TiNbCN in P-6m2, neutral N vacancy (next to 5 Ti), 36-atom cell | r2SCAN meta-GGA | average nearest-neighbor outward relaxation at the defect site: 0.076 angstrom | max. displacement of host atoms: 0.090 angstrom
AuPd7 in Fm-3m, #225, platinum substituting for palladium (Pt_Pd) (next to 2 Au and 10 Pd), substituted fraction x = 1/28 | r2SCAN meta-GGA | substitution energy: 0.01 eV
Cu3AsS4 in P-43m, #215, lead substituting for arsenic (Pb_As), substituted fraction x = 1/4 | PET-MAD-S 1.6 (machine-learned potential) | substitution energy: -0.43 eV
Hf4MnFe3 in P4/mmm | DFT (PBEsol) | formation energy: -0.30 eV per atom
Ba3Ge4 in Immm, (010) surface, 5.0 Å film | optB88-vdW | work function Φ: 2.43 eV
CoBaTe2O8 in C2/m, #12 | r2SCAN+rVV10 | formation energy: -1.43 eV per atom
Zn2HgTe3 in P3m1, #156 | Stillinger-Weber (force field) | lowest optical phonon frequency at Γ (imaginary shown as negative): 37.43 cm^-1
Ni5Ta in P2/m, #10 | SevenNet-0 (machine-learned potential) | average volume per atom: 11.7 A^3/atom
Pd6Y2B (0001) surface in R-3m, #166, d_slab = 18.5 Å | r2SCAN meta-GGA | electronic density of states near the Fermi level (within about 0.2 eV): 0.455 states/eV per atom
NbZr3C2N2 (11-20) surface in P-6m2, #187, d_slab = 7.9 Å | HSE06 hybrid DFT | theoretical band-gap energy: 0.00 eV
ScGaN2 in R-3m, (10-10) surface, 5.4 Å film | sX-LDA | ionization potential (IP): 4.06 eV
La4SrTe5 (100) surface in I4/mmm, #139, d_slab = 9.1 Å | r2SCAN meta-GGA | electronic density of states near the Fermi level (within about 0.2 eV): 0.656 states/eV per atom
ordered Sn0.5Si0.25Ge0.25N in Cm, #8 | r2SCAN meta-GGA | reciprocal of the direction-averaged inverse hole effective mass: 0.613 m0 | highest Gamma-point phonon wavenumber of the calculated cell: 878.4 cm^-1 | energy of mixing ΔE_mix (reference states: SnGeN2 and SnSiN2, both in space group Ima2): 1.245 meV/atom
CrMo2VN4 in P3m1, #156, titanium substituting for vanadium (Ti_V), substituted fraction x = 1/4 | HSE06 hybrid DFT | electronic density of states near the Fermi level (within about 0.4 eV): 0.221 states/eV per atom | spin polarization ratio near the Fermi energy: -4.39 % | total spin magnetic moment of the cell: 5.618 Bohr magnetons | largest on-site spin moment: 2.328 Bohr magnetons
NiCo2TiSi2 in Pmn21, #31, neutral vacancy on the cobalt sublattice (V_Co) (4-fold site), simulation box of 24 atoms | HSE06 hybrid DFT | electronic density of states near the Fermi level (within about 0.4 eV): 0.390 states/eV per atom
Pb3SSeTe (110) surface in P21/m, #11, d_slab = 7.7 Å | WC | theoretical band-gap energy: 1.28 eV
SnPdAu2 (100) surface in I-4m2, #119, d_slab = 4.1 Å | HSE12s (remark: doubtful: it includes the strain energy of another functional's geometry) | surface energy per unit area: 0.88 J m⁻²
RhFeS4 (010) surface in P21/c, #14, d_slab = 11.0 Å | r2SCAN meta-GGA (remark: doubtful: the cells may be in different spin or electronic states, so their differences needn't come from the stated change) | electronic density of states near the Fermi level (within about 0.2 eV): 0.183 states/eV per atom
Ta2TiK3O9 in P-3m1, #164, neutral vacancy on the oxygen sublattice (V_O) (next to 2 Ta), 30-atom supercell, referenced to the pure elements | r2SCAN meta-GGA (remark: doubtful) | formation energy: 0.28 eV
Pt8Fe in I4/mmm, #139 | MACE-MPA-0 (machine-learned potential) | average volume per atom: 15.3 A^3/atom
ZnCdMgO3 in C2/m, #12, silver substituting for magnesium (Ag_Mg), substituted fraction x = 1/6 | r2SCANh (remark: doubtful) | theoretical largest energy gap near the Fermi level: 1.124 eV
ordered W0.5Mo0.5Ge0.5Si1.5 in Cmcm, #63 | HISS | theoretical band-gap energy: 0.00 eV
Al2Rh3Ir3 in Pmmm, #47 | HSE06 hybrid DFT | electronic density of states near the Fermi level (within about 0.4 eV): 0.587 states/eV per atom
ordered Cd0.25Hg0.75S0.25Te0.75 in Amm2, #38 | DFT (PBEsol) | formation energy: -0.20 eV per atom